First-principles data

Silicon incorporated on the carbon sublattice (SiC) in zirconium monocarbide (Fm-3m) was studied in optB86b-vdW on r2SCAN geometries (remark: not checked against measurements), where its Si impurity formation energy, referenced to bulk Si and diamond equals 2.57 eV.